First-principles data

| compound | symmetry | case | method | result |
|---|---|---|---|---|
| AgCuIn2Te4 | I-42m | - | PET-MAD-S 1.6 (machine-learned potential) | elastic modulus C$_{44}$ 23.01 GPa; maximum phonon frequency at Γ (simulation cell) 174.1 1/cm; ν$_{VRH}$ 0.340; polycrystalline longitudinal elastic wave velocity v$_{l}$ 3.315 km s⁻¹; polycrystalline transverse sound velocity 1.631 km s⁻¹; θ$_{D}$ from elastic constants 171.6 K |
| TaH$_{2}$ | - | (111)-cut slab, thickness ≈ 10 Å, O substituted for the outermost H | HSE06 hybrid DFT | calculated E$_{g}$ 0.0 eV |